Computed values

At the r2SCAN meta-GGA level, La2Fe2S5 in Cmc21, No. 36 shows a bulk over shear modulus of 2.29, a longitudinal sound speed of 5.02 km/s, a transverse sound speed of 2.64 km/s, a mean sound speed of 2.95 km/s, a Debye temperature of 320 K and a minimum lattice thermal conductivity of 0.76 W/(m K).
According to r2SCAN meta-GGA, Ag2CuRhF6 in P21/c, No. 14 has a nearest neighbours (Rh–F) of 2.03 Å, a nearest neighbours (Cu–F) of 2.08 Å and a nearest neighbours (Ag–F) of 2.42 Å.
At the r2SCAN+rVV10 level, C10H8Cu3I3N2S in P-1, No. 2 shows a distance to the next valence band of 0.01 eV.
At the r2SCAN+rVV10 level, TiSnTe3 in Pnma, No. 62 shows a field gradient Vzz (Ti) of -2.02 ×10²¹ V/m², a field gradient's asymmetry (Ti) of 0.32, a quadrupole coupling size (Ti) of 12.0 MHz, a highest NQR line (Ti) of 2.55 MHz, a field gradient Vzz (Sn) of -6.66 ×10²¹ V/m² and a field gradient's asymmetry (Sn) of 0.69.
According to HSE06 hybrid DFT, Ni6InAs in P4/mmm has a theoretical band gap of 0.00 eV.
At the HSE06 hybrid DFT level, UO2(SeO4) in P21/c shows a theoretical least direct gap of 4.39 eV, a theoretical band gap with spin-orbit coupling of 4.07 eV and a theoretical least direct gap with spin-orbit coupling of 4.07 eV.
At the r2SCAN meta-GGA level, Y2ZrGa9 in P4/mmm, No. 123 shows a states at the Fermi level per eV per atom of its element (Y 4d) of 0.36, a states at the Fermi level per eV per atom of its element (Zr 4d) of 0.56, a states at the Fermi level per eV per atom of its element (Ga 4s) of 0.079 and a states at the Fermi level per eV per atom of its element (Ga 4p) of 0.21.
According to r2SCAN+rVV10, Ba6N3Br2Cl in P-3m1 has an electrons per atom (filled shells, Cl 3p) of 5.7 and a band centre from the valence band top (filled shells, Cl 3p) of -4.79 eV.